Zr2Al2O7 in the amorphous state, reaction Zr-O + HBr → Zr-Br + H-O of one molecule with one Zr-O bond, zirconium–oxygen bond of 2.19 Å taken as representative, attacked zirconium with 7 O neighbours, leaving oxygen bonded to 1 Al and 3 Zr at 101°, 105° and 114° to the bond, in the product by r²SCAN+rVV10 (remark: a learned potential made the glass; other bonds change too; the attacked bond doesn't fully break) => Zr(attacked)–O(leaving) distance 2.22 Å, distance from the molecule-derived Br to the attacked Zr site 2.70 Å, distance d(Br–H) between the molecule's Br and the H being transferred 3.28 Å, distance between the leaving O and the transferred H 1.02 Å